Simulation summary

Task: estimate the DFT (PBEsol) result for molybdenum tetraboride (space group #71).
Answer: volume 8.4 Å³ per atom

Task: estimate the DFT (PBEsol) result for Cr4FeRu3N2 (space group I4/mmm).
Answer: theoretical band gap 0.00 eV

Q: What does r2SCAN meta-GGA give for Co2GeSi (100) (space group #12) (11.6-Å-thick slab) (remark: doubtful: it includes the strain energy of another functional's geometry)?
A: The surface energy is 1.89 J/m².

Task: estimate the DFT (PBEsol) result for a slab model of the (11-20) surface of InAlN2 (indium aluminum nitride) (slab thickness of about 8 Å, indexed in the ordered cell, In atoms nearest the surface replaced with Sc).
Answer: electron affinity 2.65 eV

Task: estimate the DFT (PBE) result for a nanosheet of MnP2SnSe4S2.
Answer: largest spin moment on one atom 3.999 μB

Q: What does DFT (PBEsol) give for a (110) slab of SnSi2 (tin silicide) (space group #139) (9.4-Å-thick slab) (remark: doubtful: the k-mesh, or the interpolation on it, may be too coarse)?
A: The density of states within about 0.2 eV of the Fermi level is 0.455 states/eV per atom.

Task: estimate the r2SCAN meta-GGA result for a neutral Si monovacancy (V_Si) in β-molybdenum disilicide (space group #180) (periodic cell with 27 atoms).
Answer: mean outward shift of the defect site's first shell of neighbours -0.040 Å and largest shift of a host atom 0.171 Å

Task: estimate the DFT (PBEsol) result for In5AlP6 (indium aluminum phosphide) (space group #25) (remark: doubtful).
Answer: static dielectric constant 13.8

Q: What does DFT (PBE) give for BaLaCuBO5 (space group #100) (remark: doubtful: it includes the strain energy of another functional's geometry)?
A: The formation energy is -2.61 eV per atom.

Task: estimate the optB88-vdW result for a neutral N monovacancy (V_N) (site 3 of 3) in Ti3HfCN3 (space group #160) (32-atom supercell, referenced to the pure elements) (remark: doubtful: it includes the strain energy of another functional's geometry).
Answer: formation energy 3.24 eV

Q: What does r2SCAN meta-GGA give for Y2O3 (space group R-3c) (remark: doubtful: it includes the strain energy of another functional's geometry)?
A: The formation energy is -3.89 eV per atom.
Experiment gives Y2O3 (Ia-3) a formation enthalpy of -1900 kJ/mol (298 K).

Task: estimate the rev-vdW-DF2 result for eta-AuSn4 (001) (space group #68) (6.7-Å-thick slab) (remark: doubtful: it includes the strain energy of another functional's geometry).
Answer: surface energy 0.60 J/m²